Simulation summary

Q: What does RPBE + transition-state theory with r2SCAN vibrations give for Ni2Si (Pnma) (0.2 at.% excess Si) (remark: the same calculation in r2SCAN missed its lab check on diffusion in compounds; a lower path may exist)?
A: The Ea of the net-transport (non-tracer) diffusivity of Ni along b at 300 °C is 0.84 eV, the base-10 logarithm of the net-transport diffusion coefficient of nickel along [010], as distinct from its tracer value, in cm²/s at 100 °C is -15.6, the base-10 logarithm of the net-transport diffusion coefficient of nickel along [010], as distinct from its tracer value, in cm²/s at 300 °C is -11.5 and the base-10 logarithm of the net-transport diffusion coefficient of nickel along [010], as distinct from its tracer value, in cm²/s at 400 °C is -10.4.

Task: estimate the HSE06 on r2SCAN geometries result for Si3Ge (P-4m2) with a substitutional As concentration of 7.5×10²⁰/cm³ (2.08% of Si lattice sites) (ordered alloy, periodic array of neutral dopants, site beside 2 Si and 2 Ge, at the undoped r2SCAN lattice, site symmetry mm2, no spin-orbit coupling) (remark: this method missed its lab check; another form is close in energy, and other methods may prefer it).
Answer: rigid-band electron optical effective mass of the undoped host at equal carrier density 0.433 m_e and unscreened plasma energy of the undoped host in the rigid-band approximation at the same electron concentration 1.55 eV

Task: estimate the scalar-relativistic CCSD(T) result for an isolated pair of neutral Ir and Au atoms (lowest electronic state found, relative to the separate atoms) (remark: not checked against measurements; lacks spin-orbit coupling, which matters here).
Answer: pair potential V(r) at r = 2.4 Å -2.015 eV

Q: What does r2SCAN+rVV10 give for HfCl4 adsorbate on the unpassivated Ta-terminated θ-TaN(0001) surface (molecular adsorption, coverage 1.12 nm⁻²) (remark: partly dissociated, with a bond stretched by over 18%; the surface is metastable, as it has a lower form; at best metastable, as a reacted form is lower in r2SCAN+rVV10)?
A: The surface deformation energy is 0.22 eV, the adsorbate preparation energy is 3.00 eV, the E_int between the deformed adsorbate and surface is -6.84 eV, the nonlocal dispersion contribution to the adsorption energy is -0.79 eV, the zero-point energy change upon adsorption (ΔZPE) is 0.02 eV and the maximum harmonic frequency of the adsorbate is 349 cm^-1.

Task: estimate the DFT-r2SCAN result for a La-for-Ti substitution in tetragonal perovskite BaTiO3 (remark: the perfect host is probably unstable at 0 K).
Answer: minimum La–O interatomic distance in charge state 0 2.22 Å, displacement of La from the lattice site in charge state 0 0.09 Å, minimum La–O interatomic distance in charge state -1 2.23 Å and displacement of La from the lattice site in charge state -1 0.06 Å

Q: What does CCSD(T)//ωB97X-D3(BJ) give for the gas-phase dissociative electron attachment e⁻ + Ta(OMe)2 → Ta(OMe) + OCH3⁻ (remark: not checked against measurements; a ground state's spin is unsure; spin-contaminated)?
A: The thermochemical onset at 0 K is 3.93 eV.

Q: What does a mean-field microkinetic model on RPBE//rev-vdW-DF2 (worse than guessing on published processes) give for thermal atomic layer deposition of Mo on Mo(321) from MoF6 and SiH4, with MoF6 dosed first (doses: 10 Pa for 2 s then 100 Pa for 10 s, with 5 s purges) (remark: this model missed its lab check; every site acts as a step edge in the model; some by-products' volatility is assumed)?
A: The lower limit of the ALD temperature window (scanned from 50 to 400 °C) is 50 °C.

Task: estimate the ωB97M-V//r2SCAN+rVV10 result for the reaction O-H* + Ru(tmm)(CO)3 → O-Ru(CO)3(tmm·H)* (Ru(tmm)(CO)3 = tricarbonyl(trimethylenemethane)ruthenium) at a full inhibitor layer of (dimethylamino)trimethylsilane (bound by SiMe3(NMe2) + H* → SiC3H9* + C2H7N; 2.5 per nm²), less one molecule per cell, on a-Si2N2O surface with 1.7 NH2 nm⁻², 3.4 OH nm⁻² and 3.4 NH nm⁻² (supercell area of 1.18 nm²) (remark: not checked against measurements; its edge-sharing tetrahedra may be unusually reactive; one patch of a glass that a learned potential made; the slab has a lower form).
Answer: transition-state energy relative to the separated reactants 1.68 eV, Ea from the adsorbed state 2.37 eV, change in transition-state energy on inhibition, inhibited minus uninhibited, most favourable site on each surface 1.20 eV and reaction energy with the products still adsorbed, referenced to the separated reactants 0.33 eV

Q: What does r2SCAN with semicore states give for an In atom (bonded to 5 O at 2.08 to 2.21 Å) in a-InGaO (In:Ga = 1:1) (non-defective cell, melt-quench realization 4) (remark: such values missed their lab check, which had only other elements; a learned potential made the glass)?
A: The ¹¹⁵In C_Q is 195 MHz.

Task: estimate the ωB97M-V//r2SCAN+rVV10 result for the reaction Ru(CO)3(tmm·H)* + H2 → Ru(CO)2(tmm·H)(H2)* + CO on hydroxylated monoclinic ZrO2(-111), with 4.5 bridging OH per nm², carrying the product of O-H* + Ru(tmm)(CO)3 → O-Ru(CO)3(tmm·H)* (supercell area of 1.33 nm²) (remark: not checked against measurements).
Answer: reaction energy with the products still adsorbed, referenced to the separated reactants 0.36 eV, overall reaction energy, separated reactants to separated products 0.78 eV and energy required to desorb the gaseous product 0.42 eV

Task: estimate the HSE06 ΔSCF on r2SCAN+rVV10 geometries result for a Cl atom (bonded to Hf; one of 2 alike) of intact adsorbed HfCl4 on AlN(0001), with three F for every four top Al atoms (coverage 1.00 per nm²) (remark: not checked against measurements; the slab has an unscreened polarization field; a bond of the surface opens).
Answer: ΔEB(Cl 2p3/2) relative to Hf-bonded Cl in HfCl4 gas -1.32 eV

Task: estimate the ωB97M-V//r2SCAN+rVV10 result for the reaction C-H* + RuO4 → C-(RuO4·H)* at a full inhibitor layer of acetic acid (bound by AcOH + OH* → C2H3O2* + H2O; 0.7 per nm²) on methyl-functionalized amorphous SiO2 (model of SiOCH) with 2.8 Si-CH3/nm² and 1.4 OH/nm² (supercell area of 1.45 nm²) (remark: not checked against measurements; its electronic state is in doubt; one patch of a glass that a learned potential made; the slab may have a lower form).
Answer: transition-state energy relative to the separated reactants 0.78 eV, Ea from the adsorbed state 1.37 eV and change in transition-state energy on inhibition, inhibited minus uninhibited, most favourable site on each surface -0.01 eV

Q: What does r2SCAN+rVV10//rev-vdW-DF2 give for the overall reaction RuCl4(g) + (2/3) B2H6(g) = Ru(s) + (4/3) BCl3(g) + 2 H2(g) (remark: this method missed its lab check, putting depositions too far uphill)?
A: The reaction energy from total electronic energies is -3.63 eV, the Gibbs free energy of reaction at 200 °C and 1 bar partial pressure of each gas is -4.67 eV, the Gibbs free energy of reaction at 300 °C and 1 bar partial pressure of each gas is -4.83 eV and the Gibbs free energy of reaction at 400 °C and 1 bar partial pressure of each gas is -5.00 eV.

Q: What does ωB97M-V//r2SCAN+rVV10 give for the reaction Zr* + 4 F* + 2 CH3OH(g) → Zr vacancy + ZrF2(OCH3)2(g) + 2 HF(g) at a top Zr atom (originally bonded to 6 F) on β-ZrF4 (-111) surface (cell area 1.80 nm²) (remark: r2SCAN+rVV10 missed its lab check on which materials etch)?
A: The ΔE_rxn per atom removed (overall reaction) is 3.53 eV.

Q: What does LDA + Landauer transport give for the (11-27)[1-100] symmetric tilt grain boundary of hcp Ti (remark: the same calculation in r2SCAN missed its lab check; a lower structure may exist; may depend on the cell's size; its magnetic state is unsure)?
A: The spin-up RA product is 6.55 fΩ m² and the RA_↓ is 6.55 fΩ m².

Q: What does DFT-r2SCAN give for a Si interstitial in Si1 Ti1 (Pnma, No. 62) (remark: this method missed its lab check on diffusion in compounds)?
A: The a-axis diffusion barrier is 0.73 eV, the activation energy for diffusion along a (formation + migration), stoichiometric crystal at 300 °C is 5.11 eV, the activation energy for migration along [010] is 1.57 eV, the b-axis diffusion activation energy, E_f + Em, stoichiometric crystal at 300 °C is 5.94 eV, the migration energy Em (∥ c) is 1.57 eV and the c-axis diffusion activation energy Q, E_f + Em, stoichiometric composition at 300 °C is 5.94 eV.

Q: What does harmonic transition-state theory on r2SCAN+rVV10//rev-vdW-DF2 give for the reaction CCHCH(C)O* → CCHCHC* + O* on Ir(211) (remark: the same calculation in rev-vdW-DF2 missed its lab check on barriers)?
A: The 200 °C forward rate constant, log10(k/s⁻¹) is 8.0, the 300 °C forward rate constant, log10(k/s⁻¹) is 9.0, the 400 °C forward rate constant, log10(k/s⁻¹) is 9.7 and the common logarithm of the rate constant of the back reaction in s⁻¹ per site, at 300 °C and unit coverages is -0.8.

Q: What does r2SCAN ΔSCF on r2SCAN+rVV10 geometries give for an N atom (bonded to 2 C and Hf, and to Hf of the surface; one of 2 alike) of intact adsorbed Hf(NMe2)4 on hydroxylated (-111) face of monoclinic-phase HfO2 bearing 2.3 terminal and 2.3 bridging OH groups per square nanometer (coverage 0.76 × 10¹⁴ cm⁻²) (remark: not checked against measurements; at best metastable, as a reacted form is lower)?
A: The N 1s BE shift from N attached to 2 C and one Hf in TDMAHf vapor is -0.20 eV, the N 1s core-level shift in the initial-state approximation, referenced to N bonded to 2 C and Hf in gas-phase Hf[N(CH3)2]4 is 0.97 eV and the screening component of ΔEB(N 1s) vs. N bound to 2 C and Hf in TDMAH vapor is -1.17 eV.

Q: What does CCSD(T)//PBE0-D3(BJ) give for the gas-phase reaction [ZnMe(SMe)]2 → 2 ZnMe(SMe) (remark: not checked against measurements)?
A: The ΔH_diss at 298 K is 105.5 kJ mol⁻¹.

Q: What does DFT (LDA) give for polar orthorhombic ZrO2 containing Sn on 3.12% of cation sites and uncompensated V_O on 1.56% of O sites (zero external stress, random alloy modelled by one Zr31SnO63 SQS) (remark: not checked against measurements)?
A: The lattice parameter a is 5.223 Å, the b is 5.008 Å and the unit-cell parameter c is 5.041 Å.

Q: What does PBE0-D3(BJ) give for the gas-phase reaction GeCp2 → GeCp + Cp?
A: The shortest Ge-C separation between the reactant's central atom and its leaving ligand is 2.344 Å, the longest Ge-C bond length to the leaving ligand in the reactant is 2.733 Å, the total Wiberg-Mayer bond order to the dissociating ligand is 1.06, the Bader fragment charge of the leaving ligand before dissociation is -0.45 e and the electronic bond dissociation energy without fragment relaxation is 320 kJ mol⁻¹.

Task: estimate the PBE0-D3(BJ)//ωB97X-D3(BJ) result for the reactant complex of the gas-phase oxidative addition Rh(C2H4)(acac) + HCl → RhH(C2H4)(acac)Cl (singlet; acac: acetylacetonate) (remark: not checked against measurements).
Answer: relative enthalpy ΔH at 298 K (isolated reactants taken as zero) -71.8 kJ mol⁻¹

Task: estimate the LAK on r2SCAN geometries result for a Zn atom (bonded to 4 O at 1.90 to 2.07 Å) in a-InGaZnO4 cooled at a rate of 3 × 10¹² K/s (non-defective cell, melt-quench realization 4) (remark: such values missed their lab check; a learned potential made the glass).
Answer: QCC C_Q for Zn-67 -22.1 MHz

Q: What does PBE0-D3(BJ)/SMD//B3LYP-D4 with no outer waters give for the aqueous conversion of [Ce(HO2)(OH)(H2O)5]⁺ (distorted dodecahedral, doublet, ligand bound by 1 O and 1 OH, protonated at coordinated O) to [Ce(HO2)(OH)(H2O)4]⁺ (pentagonal bipyramidal, doublet, ligand bound by 1 O and 1 OH, protonated at coordinated O) (balanced by liquid water; ligand, in any protonation state: peroxide) (remark: not checked against measurements)?
A: The standard Gibbs free energy change at 25 °C is -13.4 kJ mol⁻¹.

Task: estimate the r2SCAN-D4/SMD//B3LYP-D4 with 12 explicit outer waters result for the solution-phase equilibrium C2H3N3 + [Sn(H2O)5]²⁺ ⇌ [Sn(C2H3N3)(H2O)3]²⁺ + 2 H2O (solvent: water) (ligand, in any protonation state: 1,2,4-triazole) (remark: the same calculation in ωB97M-V/SMD missed its lab check; the method's mean absolute error on like measurements is 1.9 log units).
Answer: log₁₀ K_bind (25 °C) -0.1

Task: estimate the optB88-vdW//r2SCAN+rVV10 result for Mo(CO)6 adsorbed on a full inhibitor layer of bis(dimethylamino)dimethylsilane (bound by SiMe2(NMe2)2 → SiC4H12N* + C2H6N*; 1.3 per nm²) on bare W(110) (1.48 nm² cell) (remark: not checked against measurements; it binds more strongly between the inhibitors).
Answer: energy of molecular adsorption, with negative values meaning bound -0.55 eV

Q: What does r2SCAN on r2SCAN+rVV10 geometries give for S-site-doped 2H-WS2 (P63/mmc) with an atomic ratio P/(S + P) of 2.08% (7.7×10²⁰ cm⁻³) (layered bulk, periodic dopants (q = 0), undoped r2SCAN+rVV10 cell, w/o SOC) (remark: not checked against measurements)?
A: The rigid-band EV − EF of the undoped host at the same hole density is 0.424 eV and the rigid-band DOS at EF of the host at the same p-type carrier concentration is 3.1e+21 per eV per cm³.

Q: What does rev-vdW-DF2 give for AlCpCl2 adsorbed on Al/Ni-terminated NiAl(110) (remark: this method missed its lab check on binding energies)?
A: The harmonic free energy of adsorption at 10 Pa and 200 °C is -0.36 eV, the harmonic free energy of adsorption at 10 Pa and 300 °C is -0.10 eV and the harmonic free energy of adsorption at 10 Pa and 400 °C is 0.17 eV.

Task: estimate the B2GP-PLYP-D3(BJ)//ωB97X-D3(BJ) result for the gas-phase dissociative electron attachment e⁻ + CF3CF2CHF2 → CHF2CF2 + CF3⁻ (parent molecule: 1,1,1,2,2,3,3-heptafluoropropane) (remark: not checked against measurements).
Answer: thermochemical onset at 0 K 2.20 eV

Task: estimate the DFT-r2SCAN result for tetragonal P42/nmc Hf0.5Zr0.5O2 with Ga and V substituting 9.38% and 9.38% of the cations, respectively (zero external stress, random alloy modelled by one Hf13Zr13Ga3V3O64 SQS) (remark: not checked against measurements; the tetragonal cell is distorted, and is tetragonal only on average).
Answer: mean high-frequency relative permittivity 4.98

Q: What does r2SCAN + Boltzmann transport with a constant mean free path give for Ga1 Mg3 Ni2 (Fd-3m, No. 227) (r2SCAN-relaxed structure) (remark: this method missed its lab check; the bands' parts of the mean Hall coefficient nearly cancel, so unequal scattering could change even its sign)?
A: The 295 K Hall concentration (unsigned, from the mean Hall coefficient) is 7.27 ×10²² cm⁻³ and the Hall mobility μH at 295 K per nanometer of mean free path is 0.573 cm²/Vs.

Q: What does LAK on r2SCAN geometries give for an O atom (neighbours Zn at 1.93 Å (which has 4 O), In at 2.09 Å (6 O), In at 2.22 Å (6 O); 3.24 Å from the defect) at an O vacancy (charge +1; the missing O was bonded to 1 In and 2 Zn; nearest metals Zn at 1.9 Å, In at 2.0 Å, Zn at 2.4 Å, Zn at 2.8 Å and In at 3.4 Å) in amorphous mixed oxide of indium, gallium and zinc in the atomic proportions 1:1:2 (remark: a learned potential made the glass; this form is never the stable one in HSE06)?
A: The site-projected s spin magnetisation (PAW sphere) is 0.005 electrons and the p component of the local spin magnetization in the PAW sphere is 0.060 electrons.